LDA gives a sheet of ZrPCl [P3m1] (3 layers) (remark: doubtful) a VBM depth below vacuum of 4.8 eV.
PW91 predicts that the O4 Ta1 Ti1(110) surface [#109] (film thickness 9.5 Å) has a VBM depth below vacuum of 4.7 eV.